Calculated properties

compound  system  theory  remark  result
SiCl4 adsorbed on Si-terminated NiSi2(111) precovered with 2.6 Me-amd per nm²  1.54 nm² cell, Me-amd: N,N'-dimethylacetamidinate  rev-vdW-DF2  -  longest Cl-Si bond length within the adsorbate 2.07 Å
Al impurity in a Σ7 [$\bar{1}$11](321) symmetric tilt boundary of FCC Rh  segregant areal density 1.23 nm^-2  RPBE  the same calculation in r2SCAN missed its lab check  segregation energy from its most stable site in bulk Rh (negative if bound) (most stable site) -0.14 eV
O–Ag pair (neutral atoms, isolated)  lowest electronic state found, head-on collision, vs. center-of-mass energy  scalar-relativistic CCSD(T)  not checked against measurements  distance of closest approach (at 1000 eV) 0.4554 Å; distance of closest approach (at 3000 eV) 0.2952 Å
O vacancy near the interface of a-HfO$_{2}$ on ML WSe$_{2}$  distance to interface 2 = 3.5 Å, in a-HfO$_{2}$, Hf coordination number 4  r2SCAN+rVV10  one site in one model; not converged with the cell's size; a lower structure may be missing; the same calculation in HSE06 missed its lab check  effective correlation energy U (charge +1) -0.67 eV
freestanding ZrO$_{2}$ membrane with (010) faces and 6 cation layers, derived from the polar oIII polymorph (Pca2_1)  polar axis [001], H$_{2}$O-covered surfaces (3 H$_{2}$O/27 Å² each)  LDA on r2SCAN+rVV10 geometries  the same calculation in r2SCAN+rVV10 missed its lab check  surface energy (mean of both faces, relative to the crystal and free H2O at 0 K) -1.02 J/m²; energy change from the bare film (per H2O taken up, negative if favorable) -1.646 eV
yttrium-substituted ZrO$_{2}$ in the ferroelectric o-phase (Pca21) with a cation doping level of 6.25%, a compensating vacancy concentration of 1.56% of O sites and sequential dopant filling of adjacent (001) cation layers  no applied stress, Zr$_{30}$Y$_{2}$O$_{63}$ model cell, single-domain crystal, axis convention: 1 the longest axis, 3 parallel to P on the fluorite-referenced branch  DFT (PBEsol)  not checked against measurements  piezoelectric constant d33 -0.4 pm/V; piezoelectric constant d31 1.1 pm/V; piezoelectric constant d32 -4.6 pm/V; piezoelectric constant d15 -0.6 pm/V; piezoelectric constant d24 15.1 pm/V; piezoelectric constant d33,f of a clamped film (along c) -1.73 pm/V
the gas-phase reaction HF + SiH(NH2)3 → H2 + SiF(NH2)3  second reactant: a molecular model of a hydride on nitride; surface modeled: silicon nitride  transition-state theory with Eckart tunneling on CCSD(T)//ωB97X-D3(BJ)  not checked against measurements  log10 of the rate constant in cm³ molecule⁻¹ s⁻¹ (100 °C, high-pressure limit) -26.9; log10 of the rate constant in cm³ molecule⁻¹ s⁻¹ (200 °C, high-pressure limit) -24.2; log10 of the rate constant in cm³ molecule⁻¹ s⁻¹ (300 °C, high-pressure limit) -22.3; log10 of the rate constant in cm³ molecule⁻¹ s⁻¹ (400 °C, high-pressure limit) -21.0
In- and Nb-codoped o-ZrO$_{2}$ (Pca2₁), In at 3.12% and Nb at 3.12% of the cation sublattice  unstressed, one Zr$_{30}$InNbO$_{64}$ SQS, uniform polarization inversion, polar → tetragonal → reversed polar  r2SCAN+rVV10  this method missed its lab check; real films switch at far lower fields  intrinsic coercive field from the path's steepest slope (forward) 10.2 MV/cm; intrinsic coercive field from the path's steepest slope (backward) 10.5 MV/cm
amorphous In-Zn oxide (In:Zn = 5:1)  Zn atom (neighbours O at 1.98, 1.99, 2.09, 2.10 and 2.11 Å; nearest metal Zn at 2.86 Å; 4.25 Å from the defect) at an O vacancy holding two H (charge +1; as two H on metals; the missing O was bonded to 3 In; nearest metals In at 2.1 Å, In at 2.1 Å, In at 2.2 Å, Zn at 3.3 Å and Zn at 3.4 Å)  HSE06 on r2SCAN geometries  a learned potential made the glass; the structure isn't a minimum in HSE06; the isotropic part lacks core polarization; this form is never the stable one in HSE06  isotropic ⁶⁷Zn hyperfine coupling -19.6 MHz; principal ⁶⁷Zn hyperfine value (smallest in size) -16.0 MHz; principal ⁶⁷Zn hyperfine value (middle in size) -19.2 MHz; principal ⁶⁷Zn hyperfine value (largest in size) -23.7 MHz
Sn at the Mo(110)/α-quartz SiO$_{2}$(0001) coincidence interface with O-terminated SiO$_{2}$  most stable solute position, Γ = 1/1.19 atoms/nm², 17:6 interface supercell, twisted by 4.7°, SiO$_{2}$ lattice strained -0.9% and -4.3%  DFT (r2SCAN)  an idealized interface, with no sites tried inside the SiO2; the partner has distorted  shortest Sn-Mo distance from the solute 2.75 Å; shortest Sn-O distance from the solute 3.10 Å; shortest Sn-Si distance from the solute 3.50 Å; Bader charge of the Sn solute -0.02 e; Voronoi volume of the Sn solute 17.6 Å³
SiN(CH$_{3}$)$_{2}$ adsorption on Ni-terminated δ-Ni$_{2}$Si(100), axes ordered b < a < c  -  r2SCAN+rVV10//rev-vdW-DF2  the same calculation in rev-vdW-DF2 missed its lab check  formation energy (against CH4(g), NH3(g), SiH4(g) and H2(g)) 0.32 eV
β-Si$_{3}$N$_{4}$  $\mathrm{Ir_{i}}$, μ$_{tot}$(q = 0) = 1 μB, μ$_{tot}$(q = -1) = 0 μB  DD-r2SCAN  such barriers missed their lab check, and real ones can be far lower  classical capture barrier from the configuration-coordinate curves (electron capture at charge 0) 1.12 eV; Marcus capture barrier (electron capture at charge 0) 0.32 eV; Marcus capture barrier (hole capture at charge -1) 0.99 eV